hybrid DFT (HSE06) gives an ordered Ba0.5Ca0.5Au(110) slab (Fm-3m) (thickness t = 10.7 Å) a calculated bandgap energy of 0.00 eV.
HSE12s gives the (100) surface of InAlN2 (Pna21) (8.6 Å film) a calculated bandgap energy of 2.21 eV. Measurements on Al0.5In0.5N (alloy, wurtzite, P63mc) find an optical gap of 2.56 eV (film, sputtered on sapphire, degenerate n-type 10^20-10^21 cm-3, Burstein-Moss shifted).
hybrid DFT (HSE06) gives the (001) surface plane of KMnCl3 (potassium manganese chloride) (P21/m) (thickness t = 8.0 Å) (remark: not the ground state) a calculated bandgap energy of 4.95 eV.
optPBE-vdW predicts that a Ti3FeN(110) slab (Cmcm) (thickness t = 11.4 Å) has a calculated bandgap energy of 0.00 eV.